Computed values

Compound; System; Theory; Result
monoclinic (P21/c) Hf0.5Zr0.5O2 with Sc on 12.5% of the cation sites and Mo on 6.25% of the cation sites; stress-free, one quasi-random Hf13Zr13Sc4Mo2O64 cell; r2SCAN+rVV10; "effective coordination number around Sc 6.5; average bond length of Sc 2.146 Å; effective coordination number around Hf 6.7; average bond length of Hf 2.124 Å; effective coordination number around Zr 6.6; average bond length of Zr 2.134 Å"
antipolar orthorhombic (Pbca) ZrO2 with Sc on 3.12% of the cation sites and V on 3.12% of the cation sites; stress-free, one quasi-random Zr30ScVO64 cell; r2SCAN+rVV10; "effective coordination number around Sc 6.8; average bond length of Sc 2.170 Å; effective coordination number around Zr 6.8; average bond length of Zr 2.147 Å; effective coordination number around V 4.9; average bond length of V 1.898 Å"
Hf0.5Zr0.5O2:(Sc,H) in the polar Pca2₁ phase, 3.12% cation-site Sc and 1.56% anion-site H; stress-free, one quasi-random Zr16Hf15ScO63H cell; r2SCAN+rVV10; "effective coordination number around Sc 6.9; average bond length of Sc 2.150 Å; effective coordination number around Hf 6.8; average bond length of Hf 2.131 Å; effective coordination number around Zr 6.8; average bond length of Zr 2.144 Å"
Sc-P co-doped m-Hf0.5Zr0.5O2 (P21/c), 6.25 cat% Sc and 6.25 cat% P; stress-free, one quasi-random Hf14Zr14Sc2P2O64 cell; r2SCAN+rVV10; "effective coordination number around Sc 5.6; average bond length of Sc 2.096 Å; effective coordination number around Hf 6.5; average bond length of Hf 2.116 Å; effective coordination number around Zr 6.4; average bond length of Zr 2.132 Å"